DFT results

[r2SCAN-D4//ωB97X-D3(BJ)] gas-phase ion-pair formation e⁻ + W(iPr)Cl5 → WCl5⁻ + iPr⁺ + e⁻ (remark: not checked against measurements): thermochemical threshold at 0 K = 5.07 eV
[CCSD(T)//ωB97X-D3(BJ)] gas-phase dissociation c-C3F6O → C2F3O (SMILES F[C]1OC1(F)F) + CF3, parent molecule: hexafluoropropylene oxide (remark: not checked against measurements): dissociation energy at 0 K = 4.25 eV
[HSE06 on r2SCAN geometries] In-Zn-O in the amorphous phase (In:Zn at. ratio 1:1), O atom (bonded to 3 In; 2.98 Å from the defect) at an O vacancy (charge 0; the missing O was bonded to 1 In and 3 Zn; nearest metals Zn at 1.5 Å, Zn at 1.7 Å, Zn at 1.7 Å, Zn at 2.7 Å and In at 3.0 Å) (remark: such values missed their lab check; a learned potential made the glass; it may ionize in a larger cell; includes a lasting rearrangement of the glass): ¹⁷O NMR quadrupolar coupling parameter C_Q = 4.45 MHz
[PBEsol] polar orthorhombic (Pca21) Hf0.5Zr0.5O2 with Sc on 6.25% of the cation sites and F on 3.12% of the anion sites, stress-free, one quasi-random Hf15Zr15Sc2O62F2 cell, uniform polarization reversal with oxygen crossing the cation planes, through Pbcm (remark: the same calculation in r2SCAN+rVV10 missed its lab check; real films switch at far lower fields): theoretical intrinsic coercivity from the steepest slope of the polarization-reversal path, forward = 15.4 MV/cm, theoretical intrinsic coercivity from the steepest slope of the polarization-reversal path, backward = 15.4 MV/cm
[HSE06] trigonal Te (space group P3121), F on Te's site (remark: this method missed its lab check): most positive stable charge state = 1 e, q_min (lowest stable charge state) = -1 e
[r2SCAN+rVV10] non-defect In-O bond near the interface of a-InGaZnO4 covered by a-Al2O3, 2.0 Å into the amorphous InGaZnO4 from interface 1, total charge 0, reaction: among the atoms of In-O + HF, a step that breaks In-O, In-O, In-O, In-O, Zn-O, O-Al and O-H and forms In-O, In-O, In-F, In-O, O-Al, O-Al and O-H (remark: one path at one site in one model; not checked against measurements): energy of the initial state with respect to the neutral site plus free HF = -1.19 eV, E_FS relative to neutral site + HF(g) = -1.70 eV
[r2SCAN+rVV10] OH-terminated amorphous TiO2 (4.1 OH nm⁻²), reaction O-H* + Ru(tmm)(CO)3 → O-Ru(CO)3(tmm·H)* (Ru(tmm)(CO)3 = tricarbonyl(trimethylenemethane)ruthenium) at a full inhibitor layer of aniline (bound by aniline + OH* → C6H6N* + H2O; 2.7 per nm²), supercell area of 1.46 nm² (remark: an unconfirmed saddle; one patch of a glass that a learned potential made): partial charge of the reacting H atom at the transition state from Bader analysis = 0.53 e, partial charge of the reacting Ru atom at the transition state from Bader analysis = 1.03 e, partial charge of the reacting C atom at the transition state from Bader analysis = -0.19 e
[rev-vdW-DF2] K adatom on free-standing monolayer 2H-WSe2: lowest-energy charge state for a mid-gap Fermi level = 1 e
[harmonic transition-state theory on optB88-vdW//rev-vdW-DF2] SiH3SiH* → SiH3* + SiH* on hex. MoSi2(10-11) (Si-term.) (remark: the same calculation in rev-vdW-DF2 missed its lab check on barriers; an earlier saddle may be higher): log10 of the backward rate constant in site⁻¹ s⁻¹ at 300 °C and unit coverages = 3.9
[harmonic transition-state theory on optB88-vdW//rev-vdW-DF2] dissociation of adsorbed H2 into 2 adsorbed H atoms on Si/Ti-terminated Ti5Si3(0001) (remark: the same calculation in rev-vdW-DF2 missed its lab check on barriers; the program warned about an electronic state; the saddle is mainly another motion than the bond's breaking): base-10 logarithm of the forward reaction rate constant in s⁻¹ at 200 °C = 11.4, base-10 logarithm of the forward reaction rate constant in s⁻¹ at 300 °C = 11.6, base-10 logarithm of the forward reaction rate constant in s⁻¹ at 400 °C = 11.7, log10 of the backward rate constant in site⁻¹ s⁻¹ at 300 °C and unit coverages = -7.5, log10 of the fraction of gas-phase collisions with the surface that lead to reaction at 300 °C = -0.4
[PBEsol] (Mg, Si)-codoped w-AlN with Mg on 16.7% and Si on 16.7% of cation sites, (0001) epitaxial film, -3% biaxial strain, alloy modeled by one Al32Mg8Si8N48 SQS (remark: the same calculation in HSE06 missed its lab check): calculated band-gap energy (counting any defect levels) = 2.95 eV
[rev-vdW-DF2] CH3CH(CH2)NC(CH3)NCH(CH3)CH3 adsorbed on Co(0001): minimum bond length from adsorbed-species carbon to surface cobalt = 2.07 Å, minimum bond length from adsorbed-species nitrogen to surface cobalt = 1.97 Å, r(C–H) within the adsorbate = 1.14 Å, r_max(C–C), adsorbate-internal bonds = 1.54 Å, maximum C-N bond length within the adsorbate = 1.51 Å
[r2SCAN+rVV10] shorted FeCAP made of (001)-oriented Pca21 Hf0.5Zr0.5O2 and Mo(110) electrodes, 8 cation planes thick, ordered alloy, bcc Mo strained to fit the film, abrupt single-domain model, polarization counted from cubic fluorite, with 1/6 O added for each outermost cation at its top interface, polarized toward the top interface, planes counted from the interface that the polarization points away from (remark: not checked against measurements): average Bader charge of the cations in cation plane 7 = 2.66 e, average Bader charge of the cations in cation plane 8 = 2.34 e
[HSE06 (partly with r2SCAN force constants) + T-matrix] diamond-cubic Ge, substitutional Br atom (Br_Ge), charge state +1 (remark: not checked against measurements; rough, as its electronic state depends on the k-points; rough, as an atom is too loosely held to be harmonic): resonance frequency for phonon scattering = 1.4 THz
[LAK on r2SCAN geometries] amorphous InGaZnO4, Ga atom (neighbours O at 1.89, 1.90, 1.98 and 2.08 Å; H at 1.69 Å; nearest metal Ga at 3.09 Å; 1.69 Å from the defect) at an O vacancy holding two H (charge +2; as one H on metal and a hydroxyl; the missing O was bonded to 1 In and 2 Ga; nearest metals Ga at 1.9 Å, Ga at 2.1 Å, In at 2.3 Å, Zn at 2.9 Å and Zn at 3.1 Å) (remark: such values missed their lab check; a learned potential made the glass; includes a lasting rearrangement of the glass): ⁷¹Ga quadrupole coupling C_Q (eQV_zz/h) = 23.4 MHz, asymmetry η_Q of the quadrupole coupling tensor = 0.56
[r2SCAN] Ga-Zn-O in the amorphous phase (Ga:Zn at. ratio 2:1), Zn atom (bonded to 4 O at 1.93 to 2.00 Å), melt-quench model no. 1, without defects (remark: such values missed their lab check; a learned potential made the glass): ⁶⁷Zn quadrupolar coupling constant C_Q = -10.0 MHz, asymmetry η_Q of the quadrupole coupling tensor = 0.36